lithium tantalate in No. 161, LiNbO3-type structure, in compression along [0001], other stresses relaxed
functional: DFT-r2SCAN
separation of the tantalum–oxygen neighbours most extended by the load at 0% applied compressive strain: 2.068 angstrom
separation of the tantalum–oxygen neighbours most extended by the load at 0.8% applied compressive strain: 2.062 angstrom
separation of the tantalum–oxygen neighbours most extended by the load at 2% applied compressive strain: 2.055 angstrom
separation of the tantalum–oxygen neighbours most extended by the load at 4% applied compressive strain: 2.043 angstrom
separation of the tantalum–oxygen neighbours most extended by the load at 6% applied compressive strain: 2.033 angstrom
separation of the tantalum–oxygen neighbours most extended by the load at 8% applied compressive strain: 2.026 angstrom